Calculations on an O atom (bonded to 1 Ga and 3 Zn; 2.51 Å from the defect) at interstitial H (charge -1; as H on metal; nearest metals Ga at 1.8 Å, Zn at 1.8 Å, Zn at 2.0 Å, Ga at 2.7 Å and In at 3.5 Å) in melt-quenched amorphous InGaZnO$_{4}$ (quench rate 270 K/ps) with r²SCAN (remark: such values missed their lab check; a learned potential made the glass; usually not the lowest form at this charge) yield a ¹⁷O quadrupolar coupling constant C_Q of -3.95 MHz and an EFG tensor asymmetry of 0.42.